First-principles data

[PBE0-D3(BJ)] the gas-phase reaction InMe2(NMe2) → InMe(NMe2) + Me: In-L bond length in the reactant (L = leaving ligand, bound through C) = 2.149 angstrom, Wiberg-Mayer bond order to the leaving group (total) = 0.86, relaxed bond force constant k_relaxed for the bond that dissociates = 194 N/m, Bader charge of the leaving ligand in the reactant = -0.38 e, electronic dissociation energy to frozen fragments = 308 kJ mol⁻¹
[LAK on r2SCAN geometries] amorphous oxide of In and Zn in the atomic ratio 2:1, In atom (neighbours O at 2.13, 2.16, 2.18, 2.27, 2.28 and 2.31 Å; nearest metal Zn at 3.08 Å; 5.89 Å from the defect) at an O vacancy (charge +1; the missing O was bonded to 2 In and 1 Zn; nearest metals Zn at 2.0 Å, In at 2.0 Å, In at 2.0 Å, In at 3.6 Å and Zn at 3.6 Å) (remark: a learned potential made the glass; the structure isn't a minimum in HSE06; it may ionize in a larger cell; this form is never the stable one in HSE06): spin-up minus spin-down s-electron count in the atomic PAW sphere = 0.002 electrons, p spin population ρp inside the atom's PAW sphere = 0.001 electrons, d-projected spin population within the atomic PAW sphere = 0.001 electrons
[DD-r2SCAN] magnesia, Mn_Mg, global-minimum configuration found for each charge state (remark: the supercell may bias an open shell's anisotropy; not checked against measurements): dE_f/dε for biaxial strain in the (001) plane, tension positive, q = 0 = -61 meV/%, strain coefficient of the formation energy for uniaxial stress along [110], tension positive, charge state q = 0 = -29 meV/%
[HSE] O on an outer site of N in free-standing monolayer WSi2N4 (remark: such values missed their lab check): (1+/1-) level relative to the valence band maximum = 1.97 eV, (1+/1-) level's depth below the conduction band minimum = 0.67 eV, charge-state transition energy E(+1/-1) on the absolute vacuum scale = -3.51 eV
[r²SCAN] a-InGaZnO (In:Ga:Zn = 2:1:1), Ga atom (bonded to 4 O; 3.32 Å from the defect) at an O vacancy holding one H (charge -1; as H on metal; the missing O was bonded to 1 In, 1 Ga and 1 Zn; nearest metals In at 2.2 Å, In at 2.6 Å, Ga at 3.3 Å, Zn at 3.6 Å and Ga at 3.8 Å) (remark: such values missed their lab check; a learned potential made the glass; it may ionize in a larger cell; metals trap two of the electrons, and in HSE06 such forms are almost never as stable as charge +1; includes a lasting rearrangement of the glass): gallium-71 quadrupolar coupling C_Q = -19.5 MHz, asymmetry parameter η of the electric field gradient tensor = 0.34
[ωB97M-V/SMD//B3LYP-D4] aqueous cleavage of the Zn-O bond of Zn(OH)(H2O)2-OZn(OH)(H2O)2 (a cluster model of an oxide of In, Ga, Zn or Sn, such as IGZO or ITO) by acetic acid, 3 additional explicit H₂O, etchant at 1 mol L⁻¹, path starting with binding of the new group at the metal center (remark: this method missed its lab check; includes the metal's uptake of water; the metal may hold too few waters; forms with a further bridge, which can be much lower, were left out): ΔE_elec of the reactant complex vs. separated reactants = -107.4 kJ mol⁻¹, electronic energy change from the separated reactants to the first transition state (forming the Zn-O bond) = -101.2 kJ mol⁻¹, electronic energy of the intermediate (bond intact, new non-water ligand on the metal) relative to separated reactants = -117.6 kJ mol⁻¹, electronic energy of TS2 (Zn-O bond cleavage) relative to the separated reactants = -86.5 kJ mol⁻¹, Eel(product complex) − Eel(separated reactants) = -105.7 kJ mol⁻¹
[PBE0-D3(BJ)/SMD//B3LYP-D4 with 12 explicit outer waters] the aqueous equilibrium C6H14NO4⁺ ⇌ C6H13NO4 + H⁺, ligand, in any protonation state: bicinate (remark: the method's mean absolute error on like measurements is 1.6 log units): −log Ka at 25 °C = -1.6
[transition-state theory on HSE06-D3(BJ)//r2SCAN+rVV10] otherwise H-covered Si(001)-(2×1) with SB steps (rebonded), reaction SiH4(g) → SiH3* + H* (dissociative adsorption) at two neighbouring rebonded atoms at a step's foot (bare Ge and bare Ge), slab model with a 4.73 nm² lateral cell (remark: r2SCAN+rVV10 missed its lab check on barriers): log10 k (s⁻¹) for barrier crossing from the adsorbed state, 800 °C = 11.3, log10 k (s⁻¹) for barrier crossing from the adsorbed state, 1000 °C = 11.4
[rev-vdW-DF2] CH3CCHC(CH3)O adsorbed on the Al/Ir termination of IrAl(110) (remark: this method missed its lab check): formation energy (gas-phase references: CH4, H2O, H2) = 3.98 eV
[DFT-LDA] w-GaN:Gd with Gd at 16.7% of cation sites, (0001) layer biaxially strained by -3%, one quasi-random Ga40Gd8N48 structure, one polar domain (remark: not checked against measurements): elastic stiffness constant C11 = 313 GPa, elastic stiffness constant C12 = 165 GPa, elastic stiffness constant C13 = 130 GPa, elastic stiffness constant C33 = 344 GPa, elastic stiffness constant C44 = 60 GPa
[r2SCAN+rVV10] amorphous Ta2O5 with 4.7 OH/nm², reaction Ru(chd)(CO)3 → Ru(chd)(CO)2* + CO (Ru(chd)(CO)3 = tricarbonyl(1,3-cyclohexadiene)ruthenium), 1.27 nm² of surface per supercell (remark: one patch of a glass that a learned potential made; the slab has a lower form): Ru–O separation at the saddle point for the bond that forms = 2.58 angstrom, dTS(Ru–C) of the bond cleaved in the reaction = 2.72 angstrom, lower bound on ν_imag of the transition state = 95 cm⁻¹, zero-point correction to the TS energy referenced to the separated reactants = -0.02 eV
[r2SCAN ΔSCF on r2SCAN+rVV10 geometries] fluorinated wurtzite ZnO(0001), with 5.6 bridging F per nm², surface Zn atom (bonded to 3 O and 2 F; 1.1 Å below the surface's top heavy atom; one of 6 alike) (remark: its lab check passed, but had no case like this; the slab has an unscreened polarization field; the slab's own field lowers the top's lines by roughly 0.2 eV against the substrate's): Zn 2p3/2 CLS relative to the substrate component = 0.50 eV, ΔBE_initial(Zn 2p3/2) vs. substrate peak = -0.03 eV